DFT results

[rVV10] Ta8Nb2MnMo in I4/mmm: density of states within about 0.4 eV of the Fermi energy = 1.056 states/eV per atom
[SOGGA] ordered Mo₀.₅W₂.₅Ir₂Ni in Cm, #8, biaxial ε∥ = +1.2%, (001) plane: density of states within about 0.4 eV of the Fermi energy = 0.769 states/eV per atom
[r²SCAN] Fe2Mn in C2/m, -1.5% uniaxial strain along [010]: density of states within about 0.4 eV of the Fermi energy = 0.854 states/eV per atom, maximum local spin moment = 2.264 μB
[HSE06] Mo2Re2S3Te5 in P3m1, at 0.5 GPa: density of states within about 0.4 eV of the Fermi energy = 0.215 states/eV per atom, spin polarization ratio near the Fermi energy = 47.17 %, maximum local spin moment = 0.804 μB
[rev-vdW-DF2] YSe₅ in Cmcm, #63: density of states within about 0.4 eV of the Fermi energy = 0.486 states/eV per atom
[HSEsol] YLuZr₆Cu₄ in I4mm, #107: density of states within about 0.4 eV of the Fermi energy = 0.652 states/eV per atom
[r2SCAN-L] ordered Hf₀.₇₅Zr₀.₂₅Sb₀.₅As₀.₅ in P3̄m1, #164, biaxial ε∥ = -1.5%, (101̄0) plane (remark: doubtful: the average over energy may be far from the value at the Fermi level itself, and can even change the other way): density of states within about 0.4 eV of the Fermi energy = 0.299 states/eV per atom
[OFR2] TiFePtZn in F4̄3m, #216: density of states within about 0.4 eV of the Fermi energy = 0.346 states/eV per atom
[mBEEF] Ti₈Ir₃Cu₅ in P4mm, #99, cell parameters taken from Ti₈Co₃Cu₅: density of states within about 0.4 eV of the Fermi energy = 0.791 states/eV per atom
[TM] Li₉Mg₂CoO₃ in P3̄m1, #164: density of states within about 0.4 eV of the Fermi energy = 0.381 states/eV per atom, spin polarization ratio near the Fermi energy = -23.51 %, maximum local spin moment = 1.754 μB
[HSE06] BaLuP₂O₈ in P3̄m1, #164, biaxial ε∥ = +2%, (0001) plane: density of states within about 0.4 eV of the Fermi energy = 0.687 states/eV per atom, strain energy = 5.663 meV per atom, average in-plane stress (tensile positive) = 2.790 GPa
[PBEsol] W₂FePt₉ in P4/mmm, #123: density of states within about 0.4 eV of the Fermi energy = 1.050 states/eV per atom, spin polarization ratio near the Fermi energy = -36.13 %, shear modulus (VRH average) = 103.0 GPa, Hill-averaged Young's modulus = 275.7 GPa, elastic stiffness c11 = 385.6 GPa, elastic stiffness c12 = 232.4 GPa
[r2SCAN+SOC] Au₂ZnGa₃ in Pn3̄m, #224 (remark: doubtful): density of states within about 0.4 eV of the Fermi energy = 0.330 states/eV per atom
[vdW-DF-C09] LuSe₅ in Cmcm, #63, at 3 GPa: density of states within about 0.4 eV of the Fermi energy = 0.454 states/eV per atom
[r²SCAN] YRh₂Si₂ in I4/mmm, #139: density of states within about 0.4 eV of the Fermi energy = 0.420 states/eV per atom, max. Γ phonon freq. (computed cell) = 438.0 1/cm
[rev-vdW-DF2] SnPt2MoSe8 in P2/m: density of states within about 0.4 eV of the Fermi energy = 0.423 states/eV per atom
[PBEsol] AlMo in C2/m, #12: density of states within about 0.4 eV of the Fermi energy = 0.606 states/eV per atom
[PBEsol] Fe3Pt2Pd in Imma, no spin: density of states within about 0.4 eV of the Fermi energy = 1.988 states/eV per atom, energy relative to the ferromagnetically initialized state = 583.9 meV per Fe atom
[PBEsol] FeCo₂B in Pnma, #62, +2.4% biaxial strain in (010), no Poisson relaxation: density of states within about 0.4 eV of the Fermi energy = 0.946 states/eV per atom, spin polarization ratio near the Fermi energy = -54.40 %, maximum local spin moment = 2.415 μB, strain energy = 16.66 meV per atom, average in-plane stress (tensile positive) = 11.44 GPa
[HSE06] Hf₂TaWNi₂Si₆ in Cm, #8 (remark: doubtful: the average over energy may be far from the value at the Fermi level itself, and can even change the other way): density of states within about 0.4 eV of the Fermi energy = 0.314 states/eV per atom
[r²SCAN] TaMnNiRh in I-4m2, +1.5% uniaxial strain along [001]: density of states within about 0.4 eV of the Fermi energy = 0.716 states/eV per atom, maximum local spin moment = 3.193 μB
[r²SCAN] Fe₅Pt₄Ni₄ in I4/m, #87: density of states within about 0.4 eV of the Fermi energy = 0.771 states/eV per atom, spin polarization ratio near the Fermi energy = -63.98 %, maximum local spin moment = 3.118 μB
[HSE06] MnIrZn4 in C2/m, +1% uniaxial strain along [100]: density of states within about 0.4 eV of the Fermi energy = 0.163 states/eV per atom, maximum local spin moment = 4.264 μB
[PBEsol] B₅Al₂As₃Sb₄ in R3m, #160: density of states within about 0.4 eV of the Fermi energy = 0.269 states/eV per atom